Calculated properties

Q: What does r²SCAN give for Pd2YB [P6_222, no. 180]?
A: The shear modulus of elasticity is 49.1 GPa, the Young's modulus of elasticity is 132 GPa, the transverse contraction ratio is 0.34, the calculated density is 8.02 g/cm^3, the K is 140 GPa and the universal elastic anisotropy index is 0.05.

Task: estimate the r²SCAN result for NpRu2RhB2 [Cmmm].
Answer: resistivity–mean free path product along the worst axis 20.9 ×10⁻¹⁶ Ω m² and spin polarization of the current -25 %